With GGA-PBEsol, we obtain for InGa5Sb6 (P3m1) (biaxially strained by -2% in the (10-10) plane) a frequency of the lowest Γ-point optical mode (negative values denote imaginary frequencies) of 23.80 cm^-1.
Calculations on Rb2AcYSe4 (P2/m) with GGA-PBEsol yield a frequency of the lowest Γ-point optical mode (negative values denote imaginary frequencies) of 52.77 cm^-1, an orientationally averaged electronic relative permittivity ε_r,∞ of 5.340 and a polarization-averaged long-wavelength refractive index of 2.311.
With r²SCAN, we obtain for HfNi5 (Cmmm) (biaxially strained by +3% in the (100) plane) a frequency of the lowest Γ-point optical mode (negative values denote imaginary frequencies) of 119.0 cm^-1.
With PET-OMat-S (machine-learned potential), we obtain for YAgZn2 (Fm-3m) a frequency of the lowest Γ-point optical mode (negative values denote imaginary frequencies) of 94.21 cm^-1.